Calculated properties

At the r2SCAN+rVV10//rev-vdW-DF2 level, adsorbed Rh(CH$_2$CHCH) on Rh(211) (remark: the same calculation in rev-vdW-DF2 missed its lab check; the slab's lower magnetic state isn't used) shows a formation energy (against Rh(s), CH4(g) and H2(g)) of 2.45 eV.

According to rev-vdW-DF2//r2SCAN+rVV10, the removal of one surface atom as Cu(g) on initially clean Cu(110) after adsorption of 16.7 N atoms per nm² (0.72 nm² cell) (remark: not checked against measurements; a rebuilt layer, which a real surface needn't reach; an upper bound; the slab may be too thin) has a removal energy (at the easiest site found, with any ligands taken from the surface) of 4.29 eV.

According to GGA-PBEsol, nitrogen interstitial migration in α-Al$_2$O$_3$ [R$\bar{3}$c] (path: the lowest for long-range travel, charge +3) (remark: depends on the cell's size; not checked against measurements) has a migration barrier of 2.79 eV, a migration volume (positive if pressure raises the barrier) of 5.1 Å³, a slope of the migration barrier with tensile biaxial strain in the (001) plane of -291 meV/%, a slope of the migration barrier with tensile strain under uniaxial stress along [100] (minimum over orientations) of -141 meV/% and a slope of the migration barrier with tensile strain under uniaxial stress along [100] (maximum over orientations) of -40 meV/%.

According to RPBE on r2SCAN+rVV10 geometries, lone Ga atom on a substrate-free h-BN monolayer with a four-atom hole left by taking out one B and its three nearest neighbours (remark: the same calculation in r2SCAN+rVV10 missed its lab check) has a binding energy (at its deepest site, against the free atom, positive if bound) of 0.74 eV and an energy relative to an adatom on the pristine sheet (at its deepest site) of -0.81 eV.

At the rev-vdW-DF2 level, MoO(NH$_2$)Cl* + H* → MoO(NH$_2$)* + HCl* on the Mo/N-terminated β-Mo$_2$N(001) surface (remark: this method missed its lab check; only an estimate, as no saddle converged) shows an activation barrier from the separately adsorbed reactants of 3.42 eV.

At the r2SCAN-D4//ωB97X-D3(BJ) level, dissociative ionization of gaseous SeOF into SeF + O⁺ + 2 e⁻ by electron impact (remark: not checked against measurements) shows a thermochemical threshold energy at 0 K of 18.31 eV.

According to DD-r2SCAN, a substitutional osmium impurity at the silicon site in α-quartz SiO$_2$ [P3$_2$21] (net spin 2 μB at charge -2 and 3 μB at charge -3) (remark: a lower electronic state was found; an unsure charge correction; such barriers missed their lab check, and real ones can be far lower) has a classical capture barrier from the configuration-coordinate curves (electron capture at charge -2) of 0.00 eV and a Marcus capture barrier (electron capture at charge -2) of 0.01 eV.

According to r2SCAN+rVV10//rev-vdW-DF2, F–P bond scission of PF* to F* + P* over Ru(0001) (remark: the same calculation in rev-vdW-DF2 missed its lab check) has an activation barrier from the adsorbed reactant of 0.96 eV.

At the r2SCAN-D4/SMD//B3LYP-D4 with no outer waters level, the aqueous conversion of [Sc(C2H6O7P2)(H2O)5]⁺ (capped trigonal prismatic, singlet, ligand bound by 2 phosphoryl O, protonated at alcohol O and phosphoryl O ×2) to [Sc(C2H6O7P2)(H2O)4]⁺ (octahedral, singlet, ligand bound by 2 phosphoryl O, protonated at alcohol O and phosphoryl O ×2) (balanced by liquid water; ligand, in any protonation state: 1-hydroxyethane-1,1-diphosphonate) (remark: not checked against measurements) shows a standard Gibbs energy change at 25 °C of -1.2 kJ/mol.

According to HSE06 (relaxed in HSE06) + transition-state theory with r2SCAN prefactors, interstitial H in amorphous In-Ga-Zn oxide (In:Ga:Zn = 3:1:2) (168-atom sample no. 3) (remark: a learned potential made the glass; the activation energy is too high, to judge by measurements; corrected for the glass's own relaxation) has a log10 of the defect's diffusivity in cm²/s (charge +1, at 100 °C) of -19.0, a log10 of the defect's diffusivity in cm²/s (charge +1, at 200 °C) of -15.3, a log10 of the defect's diffusivity in cm²/s (charge +1, at 300 °C) of -12.9 and a log10 of the defect's diffusivity in cm²/s (charge +1, at 400 °C) of -11.3.

According to HSE, an oxygen vacancy in HfO$_2$ [Pca2$_1$] (charge -1, spin 1/2, on the O site with 4 Hf at a mean 2.18 Å, about C1 symmetry, nucleus: Hf with 7 O at 2.03 to 2.26 Å, 5.86 Å from the atom with the most spin) (remark: hardly checked against measurements for such a metal; the electron may be partly the host's own; the orbital term is left out, and may be large; the isotropic part lacks core polarization) has a principal ¹⁷⁷Hf hyperfine value (smallest in size) of 9.74 MHz, a principal ¹⁷⁷Hf hyperfine value (middle in size) of 9.94 MHz and a principal ¹⁷⁷Hf hyperfine value (largest in size) of 11.0 MHz.

According to LDA on r2SCAN+rVV10 geometries, an m-ZrO$_2$ (001) slab in vacuum (P21/c, 6 cation layers) (with 2 × (O replaced by NH) on each face per 27 Å² cell) (remark: not checked against measurements; sensitive to the arrangement of H) has a magnitude of the difference between its faces' vacuum levels of 0.00 eV.

According to HSE06 (relaxed in HSE06) + transition-state theory with r2SCAN prefactors, H interstitial in 1:3:2 (In:Ga:Zn) amorphous In-Ga-Zn oxide (168-atom sample no. 6) (remark: a learned potential made the glass; the activation energy is too high, to judge by measurements) has a log10 of the defect's diffusivity in cm²/s (charge +1, at 100 °C) of -16.0, a log10 of the defect's diffusivity in cm²/s (charge +1, at 200 °C) of -12.7, a log10 of the defect's diffusivity in cm²/s (charge +1, at 300 °C) of -10.6 and a log10 of the defect's diffusivity in cm²/s (charge +1, at 400 °C) of -9.2.

At the r2SCAN+rVV10 level, polar orthorhombic HfO$_2$ containing Zr on 50% of the cation sites in a planar arrangement, adjacent cation planes normal to the b axis being filled in turn (stress-free, Hf16Zr16O64 cell, uniform polarization reversal through the tetragonal structure) shows a volume per cation site (at the transition state) of 33.55 Å³ and a calculated band gap (at the transition state) of 4.88 eV.

According to r2SCAN+rVV10, atomic N adsorbed on fluorinated rutile TiO2(110), with 5.2 terminal F and 5.2 bridging F per nm² (coverage 0.87 per nm²) (remark: the surface is metastable, as it has a lower form) has a shortest bond from adsorbate N to surface Ti of 1.95 Å and a shortest bond from adsorbate N to surface O of 1.38 Å.

At the B2GP-PLYP-D3(BJ)//ωB97X-D3(BJ) level, the gas-phase dissociative ionization e⁻ + ReBr5 → ReBr4⁺ + Br + 2 e⁻ (remark: not checked against measurements) shows a thermochemical threshold energy at 0 K of 9.88 eV.